Calculations on the (110) KNaLi2Te2 surface [Pmma] (film thickness 9.3 Å) with DFT-PBEsol yield a mean distance to the nearest neighbour of 2.857 Å, a distance between the film's outermost nuclei of 7.501 Å and a shortest distance between two atoms of 2.637 Å. With DFT-PBEsol, we obtain for the (010) Ge5S2Te3 surface [Cm] (film thickness 8.0 Å) a mean distance to the nearest neighbour of 2.578 Å, a distance between the film's outermost nuclei of 6.480 Å and a shortest distance between two atoms of 2.425 Å.